DFT results

At the DFT (PBEsol) level, YSc2InN4 (I4/mmm) (+4.5% shear strain between [110] and [001]) shows a mean electron effective mass of 0.30 m_e.